Within r2SCAN+U, BaCr2RuO6 [Pnma] (remark: the magnetic order is undecided) is found to have a net magnetic moment μ of 0.00 μB per atom.

Within r2SCAN, NaCaVO4 [Cmcm] is found to have a net magnetic moment μ of 0.00 μB per atom.

Sn(OH)Br [P212121] was studied in r2SCAN+rVV10, where its net magnetic moment μ equals 0.00 μB per atom.

Within r2SCAN+rVV10, Al2Sn2O5 [P2/c] is found to have a net magnetic moment μ of 0.00 μB per atom.

AgMoPO4F2 [P-1] was studied in r2SCAN+U, where its net magnetic moment μ equals 0.00 μB per atom.

AgZrO3 [I4/mmm] was studied in r2SCAN (remark: the magnetic order is undecided), where its net magnetic moment μ equals 0.14 μB per atom.

Within r2SCAN+rVV10, ScTaO3(SO4) [P1] is found to have a net magnetic moment μ of 0.00 μB per atom.

MgSn3As2Br2 [P-3m1] was studied in r2SCAN+rVV10, where its net magnetic moment μ equals 0.00 μB per atom.

Within r2SCAN, ScMg2Si2 [Pmc2_1] is found to have a net magnetic moment μ of 0.00 μB per atom.

Within r2SCAN, Be4Ge5Sb6Te [F-43m] is found to have a net magnetic moment μ of 0.00 μB per atom.

Within r2SCAN+rVV10, Zn2AuSbO6 [P-1] is found to have a net magnetic moment μ of 0.00 μB per atom.

SrNiAg [P2_1/m] was studied in r2SCAN (remark: the magnetic order is undecided), where its net magnetic moment μ equals 0.23 μB per atom.